{"formula": "ZrTi₅N₆", "sg": "C2/m", "case": "V_N× defect", "xc": "r2SCAN", "net moment change per monovacancy (ΔM_vac) [μ_B]": 0.00}
{"formula": "Ca₃LaH₉", "sg": "P3m1", "case": "V_La× defect", "xc": "r2SCAN", "net moment change per monovacancy (ΔM_vac) [μ_B]": 0.00}
{"formula": "Pt₃Sn₂", "sg": "Cmcm", "case": "V_Pt× defect", "xc": "r2SCAN", "net moment change per monovacancy (ΔM_vac) [μ_B]": 0.00}
{"formula": "ordered Hf₀.₂₅Ti₀.₇₅N", "sg": "Cmmm", "case": "V_N× defect", "xc": "r2SCAN", "net moment change per monovacancy (ΔM_vac) [μ_B]": 0.00}
{"formula": "CdInGaGeN₄", "sg": "I4̄", "case": "V_Ga× defect", "xc": "r2SCAN", "remark": "unsure", "net moment change per monovacancy (ΔM_vac) [μ_B]": 0.00}
{"formula": "NaCa₁₂BiSn₄Te₁₈", "sg": "P4/mmm", "case": "V_Ca× defect", "xc": "r2SCAN", "net moment change per monovacancy (ΔM_vac) [μ_B]": 0.00}
{"formula": "Ca7Y5Os4O24", "sg": "P1", "case": "neutral O vacancy", "xc": "r2SCAN", "net moment change per monovacancy (ΔM_vac) [μ_B]": 0.11}
{"formula": "GeTa2O6", "sg": "Cc", "case": "neutral Ge vacancy", "xc": "r2SCAN", "net moment change per monovacancy (ΔM_vac) [μ_B]": 0.00}
{"formula": "Ag₄Ru₄O₁₃", "sg": "F4̄3m", "case": "V_O× defect", "xc": "r2SCAN", "net moment change per monovacancy (ΔM_vac) [μ_B]": 2}
{"formula": "BiRe2O6", "sg": "C2/c", "case": "neutral O vacancy", "xc": "r2SCAN", "net moment change per monovacancy (ΔM_vac) [μ_B]": 0.12}
{"formula": "Zr₂Re₇N₁₄", "sg": "C222₁", "case": "V_N× defect", "xc": "PBEsol", "net moment change per monovacancy (ΔM_vac) [μ_B]": 0.00}
{"formula": "Li₅CoN₃", "sg": "C2/m", "case": "V_N× defect", "xc": "r2SCAN", "net moment change per monovacancy (ΔM_vac) [μ_B]": 0.99}
{"formula": "ZnIn2Ga4SnN8", "sg": "P-4", "case": "neutral N vacancy", "xc": "r2SCAN", "net moment change per monovacancy (ΔM_vac) [μ_B]": 0.00}
{"formula": "Zn2SnGeAs4", "sg": "I-4", "case": "neutral Zn vacancy", "xc": "r2SCAN", "net moment change per monovacancy (ΔM_vac) [μ_B]": 0.00}
{"formula": "PtTi15O32", "sg": "Fmmm", "case": "neutral O vacancy", "xc": "r2SCAN", "net moment change per monovacancy (ΔM_vac) [μ_B]": 0.00}
{"formula": "KCuTiSe₂S", "sg": "Cmcm", "case": "V_Cu× defect", "xc": "r2SCAN", "net moment change per monovacancy (ΔM_vac) [μ_B]": 0.00}
{"formula": "ordered In₀.₆₂₅Ga₀.₃₇₅N", "sg": "P4̄", "case": "V_Ga× defect", "xc": "r2SCAN", "remark": "unsure", "net moment change per monovacancy (ΔM_vac) [μ_B]": 0.00}
{"formula": "MgAl₃₀O₄₅", "sg": "R3", "case": "V_Al× defect", "xc": "r2SCAN", "net moment change per monovacancy (ΔM_vac) [μ_B]": 1}
{"formula": "Ni2SiO4", "sg": "Fd-3m", "case": "neutral O vacancy", "xc": "r²SCAN+U", "net moment change per monovacancy (ΔM_vac) [μ_B]": 0.00}
{"formula": "Mg₂Ir₅BeB₂", "sg": "P4/mbm", "case": "V_Mg× defect", "xc": "r2SCAN", "net moment change per monovacancy (ΔM_vac) [μ_B]": 0.00}
{"formula": "Sr4SmAsS4", "sg": "I4/m", "case": "neutral S vacancy", "xc": "r²SCAN+rVV10", "remark": "4f moments left out", "net moment change per monovacancy (ΔM_vac) [μ_B]": 0.00}
{"formula": "CdAl₄O₇", "sg": "C2/c", "case": "V_O× defect", "xc": "r2SCAN", "net moment change per monovacancy (ΔM_vac) [μ_B]": 0.00}
{"formula": "K₈Sr₈PbSn₇HCl₃₈F", "sg": "P1", "case": "V_Sn× defect", "xc": "r2SCAN", "net moment change per monovacancy (ΔM_vac) [μ_B]": 0.00}
{"formula": "Sr₇Ge₂S₆", "sg": "Fmm2", "case": "V_S× defect", "xc": "r2SCAN", "net moment change per monovacancy (ΔM_vac) [μ_B]": 0.00}